[r2SCAN+U] As1 Co2 H1 O5 in Pnnm: magnetic moment = 0.00 μB per atom